Computed values

Ca2PdIn (space group P4/mmm) by r2SCAN meta-GGA => E_form -0.60 eV per atom